DFT results

Within DFT-LDA, the KYO$_2$(11-20) surface (space group P6$_3$/mmc) (5.1 Å thin film) is found to have an ionization potential (IP) of 3.3 eV.
Within r2SCAN meta-GGA, a neutral vacancy on the Mo sublattice in MoSn$_5$ (space group I4/mcm) (supercell of 24 atoms, under molybdenum-rich conditions) (remark: doubtful) is found to have a formation energy of 1.4 eV.